According to hybrid DFT (HSE06), B on Ge's site next to Sn on Ge's site in diamond-cubic Ge in Fd-3m (remark: shallow levels aren't counted) has an only stable charge of -1 e.